Calculated properties

Calculations on Ba3CoO5 in I4/mcm with r²SCAN+U yield an electrons per atom (filled shells, Ba 5p) of 5.9, a band centre from the valence band top (filled shells, Ba 5p) of -11.47 eV, an electrons per atom (filled shells, Co 3d) of 6.7, a band centre from the valence band top (filled shells, Co 3d) of -5.77 eV, an electrons per atom (filled shells, O 2p) of 5.2 and a band centre from the valence band top (filled shells, O 2p) of -2.33 eV. Calculations on Ba3AgBiO6 in R-3c with r²SCAN shifted to the HSE06 gap yield an onset of direct absorption at 1 per μm of 3.28 eV, a calculated onset above band gap of 0.56 eV, an onset of direct absorption at 10 per μm of 4.22 eV, a direct absorption at 589 nm of 0.00 per μm and an efficiency of an ideal solar cell 0.5 μm thick by direct absorption of 2.3 %. Calculations on K2LiPuCl5 in Cmc21, #36 with r²SCAN+U yield a formation energy of -2.20 eV per atom. With DFT-r2SCAN, we obtain for PdAg5Au2 in Cm, #8 a mean Bader charge (Pd) of -0.15 e, a mean Bader charge (Ag) of 0.14 e and a mean Bader charge (Au) of -0.29 e. Calculations on Rb2MnZr3S8 in R3m, #160 with r²SCAN+rVV10 yield a volume of 27.8 Å³ per atom. With r²SCAN+rVV10, we obtain for BaAu2S2 in I41/amd, #141 a calculated least direct gap slope with log volume of 1.98 eV and a hydrostatic bulk modulus of 40.3 GPa. Calculations on BaYbI4 in P2/m with r²SCAN shifted to the HSE06 gap+SOC yield a refractive index at long wavelengths of 1.88, an electronic permittivity of 3.54, a refractive index at 589 nm of 2.01, a birefringence at long wavelengths of 0.098, a birefringence at 589 nm of 0.199 and an onset of direct absorption at 1 per μm of 2.30 eV. Calculations on Ho2S3 in P21/m, #11 with DFT-r2SCAN yield a mean Bader charge (Ho) of 1.98 e and a mean Bader charge (S) of -1.32 e.